Computed values

non-crystalline SiO₂ with 4.1 surface OH groups per square nanometer, reaction [C2H3O2]* + MoOF4 → F* + [C2H3O2]MoOF3 at a full inhibitor layer of acetic acid (bound by AcOH + OH* → C2H3O2* + H2O; 3.4 per nm²), 1.45 nm² cell, gas at 10 Pa / transition-state theory on ωB97M-V//r2SCAN+rVV10 (remark: not checked against measurements; from a constrained structure, not a true saddle; one patch of a glass that a learned potential made; the slab has a lower form; with estimated vibrations) / log10(net TOF / s⁻¹) at 250 °C, without competing reactions: 3.0 / log10(net TOF / s⁻¹) at 400 °C, without competing reactions: 2.2 / log10(net TOF / s⁻¹) at 550 °C, without competing reactions: 1.7